According to PET-OMAD-S (machine-learned potential), C₃Hf₂Ti (101̄0) in P3̄m1, no. 164 (11.1-Å-thick slab) has a surface energy of 3.80 J/m².
At the PET-OMat-S (machine-learned potential) level, the (001) surface of Ti2CrSi6 in C222 (19.3 Å film) shows a surface energy of 1.65 J/m².
At the GGA-PBE level, AsIn₃NP (010) in Cm, no. 8 (6.1-Å-thick slab) shows a surface energy of 0.59 J/m².
According to MACE-MPA-0 (machine-learned potential), the (11-20) surface of GeSi2C2Sn in P3m1 (3.5 Å film) has a surface energy of 0.70 J/m².
At the GGA-PBEsol level, ordered PbS₀.₅Se₀.₅ (112̄0) in R3̄m, no. 166 (8.5-Å-thick slab) shows a surface energy of 0.35 J/m².
Measurements on Al (Fm-3m) find a mean surface energy of 0.98 J/m² (crystal-vapor). According to MEAM (force field), face-centered cubic Al (001) (18.1-Å-thick slab) has a surface energy of 0.85 J/m².
According to PET-OMat-S (machine-learned potential), NiPdSi₂ (010) in Pmn2₁, no. 31 (5.4-Å-thick slab) has a surface energy of 1.47 J/m².
According to GGA-PBE, the (010) surface of TiIrO4 in Cmmm (9.7 Å film) (remark: doubtful: it includes the strain energy of another functional's geometry) has a surface energy of 0.92 J/m².
According to PBE+rVV10L, the (11-20) surface of BAlAsSb in R3m (7.8 Å film) (remark: doubtful: it includes the strain energy of another functional's geometry) has a surface energy of 0.87 J/m².
At the PET-MAD-S 1.6 (machine-learned potential) level, ordered Ta₀.₂Nb₀.₈N (001) in I4/m, no. 87 (8.7-Å-thick slab) shows a surface energy of 1.23 J/m².
At the r²SCAN level, Ge₂NiTi (100) in Pmn2₁, no. 31 (5.8-Å-thick slab) shows a surface energy of 1.23 J/m².
According to PET-OMAD-S (machine-learned potential), the (010) surface of AgGaSeTe in Cm (7.9 Å film) (remark: doubtful: the cells may differ in a second way, such as a distortion that only some of them made, so their differences needn't come from the stated change) has a surface energy of 0.29 J/m².
Measurements on CHf (phase not stated) find a mean surface energy of 2.13 J/m² (1723 K, multiphase equilibrium). According to SevenNet-0 (machine-learned potential), B1 CHf (001) (11.6-Å-thick slab) has a surface energy of 1.72 J/m².
At the GGA-PBEsol level, the (10-10) surface of Cu5Zn in P-3m1 (6.6 Å film) shows a surface energy of 1.62 J/m².
According to PET-MAD-S 1.6+D3(BJ) (machine-learned potential), As₂Ga₃P (100) in Pmn2₁, no. 31 (5.9-Å-thick slab) has a surface energy of 0.93 J/m².
At the GGA-PBEsol level, the (11-20) surface of HfWN2 in P-6m2 (3.7 Å film) shows a surface energy of 1.67 J/m².
According to SevenNet-l3i5 (machine-learned potential), BiNaO₂ (001) in C2/c, no. 15 (4.8-Å-thick slab) has a surface energy of 0.24 J/m².
According to GGA-PBE, AlN₂W (112̄0) in P3m1, no. 156 (7.5-Å-thick slab) has a surface energy of 1.25 J/m².
According to GGA-PBE, Li₂NbO₆Sb (112̄0) in R3̄, no. 148 (10.4-Å-thick slab) has a surface energy of 1.08 J/m².
At the GGA-PBEsol level, the (11-20) surface of rhombohedral Sb in R-3m (6.6 Å film) (remark: doubtful: it includes the strain energy of another functional's geometry) shows a surface energy of 0.50 J/m².
As measured, Ni (Fm-3m) has a mean surface energy of 2.3 J/m². At the ADP (force field) level, fcc Ni (111) (8.0-Å-thick slab) shows a surface energy of 2.00 J/m².
According to MACE-MPA-0 (machine-learned potential), the (010) surface of PbSn2O3 in P21/m (7.9 Å film) has a surface energy of 0.44 J/m².
According to GGA-PBE, CdSb₂ (100) in Pna2₁, no. 33 (17.0-Å-thick slab) has a surface energy of 0.19 J/m².
At the r²SCAN level, GeHfMn (101̄0) in P6̄2m, no. 189 (17.0-Å-thick slab) (remark: doubtful: it includes the strain energy of another functional's geometry) shows a surface energy of 2.43 J/m².
According to PET-OMAD-S (machine-learned potential), Nb₂Zr (010) in Fmmm, no. 69 (14.8-Å-thick slab) has a surface energy of 1.71 J/m².
At the PET-OMat-S (machine-learned potential) level, BLaNNi (100) in P4/nmm, no. 129 (5.6-Å-thick slab) shows a surface energy of 1.41 J/m².
According to r²SCAN, the (001) surface of CoNiSi2 in P21 (8.9 Å film) has a surface energy of 1.38 J/m².
At the GGA-PBE level, rutile-type CrO₂ (001) (4.4-Å-thick slab) shows a surface energy of 1.49 J/m².
At the DFT-LDA level, BeO₂Zn (110) in I4̄2d, no. 122 (7.6-Å-thick slab) (remark: doubtful: it includes the strain energy of another functional's geometry) shows a surface energy of 1.78 J/m².
According to GGA-PBEsol, GeSiTi (010) in Fdd2, no. 43 (4.3-Å-thick slab) has a surface energy of 1.77 J/m².
At the PBE+D3 level, Cs₂I₆Sn double perovskite (111) (20.0-Å-thick slab) (remark: doubtful: it includes the strain energy of another functional's geometry) shows a surface energy of 0.17 J/m².
According to PW91, C₂TaV (110) in P4/mmm, no. 123 (4.3-Å-thick slab) (remark: doubtful: it includes the strain energy of another functional's geometry) has a surface energy of 1.58 J/m².